First-principles data

Within r2SCAN meta-GGA, In3ZnSr2 (Cm, monoclinic) is found to have a width of the hyperbolic range of photon energy of 0.00 eV, a chroma C* of 1, a lightness L* of 82, a redness a* of -1, a yellowness b* of 1 and a least plasma energy over polarisations of 2.88 eV.

the (110) AlRhSc2 surface (Fm-3m, cubic) was studied in r2SCAN meta-GGA, where its work function equals 3.28 eV.

Within r2SCAN meta-GGA, CaLiP (Pnma, orthorhombic) is found to have a volume of 19.0 Å³/atom.

Within the Boltzmann equation for a metal (on r2SCAN's electron-phonon coupling, with PBEsol's spin-orbit correction), HfCuSi2 (P4/nmm) is found to have a mean free path of electrons at 300 K in r2SCAN, with any correction for spin-orbit coupling of 8.1 nm, a phonon-limited resistivity at 300 K in r2SCAN, with any correction for spin-orbit coupling of 20.78 μΩ cm, a resistivity at 300 K of a square wire 8 nm wide in r2SCAN, with any correction for spin-orbit coupling of 35.0 μΩ cm, a Drude lifetime of the electrons at 300 K of 11.74 fs, a ratio of the highest to the lowest resistivity by direction in r2SCAN, with any correction for spin-orbit coupling of 1.79 and a phonon-limited resistivity at 300 K along the best direction in r2SCAN, with any correction for spin-orbit coupling of 17.71 μΩ cm.

BiZrO4 (P-1) was studied in r2SCAN meta-GGA, where its density equals 7.60 g/cm³, its energy above competing phases equals 44 meV/atom and its cohesive energy equals 5.60 eV/atom.

Within an independent-particle absorption spectrum (r2SCAN+rVV10, shifted to HSE06's gap), Al2Cu2Te3Se (C2, monoclinic) is found to have a calculated height of the onset of absorption above the band gap of 0.15 eV, a birefringence at 589 nm of 0.045 and a refractive index at 589 nm of 3.10.

the (110) InCuSeS surface (Cc, monoclinic) was studied in r2SCAN meta-GGA, where its surface energy equals 0.46 J/m2.

orthorhombic SiAs2 was studied in optB86b-vdW, where its net magnetic moment equals 0.00 μB/atom.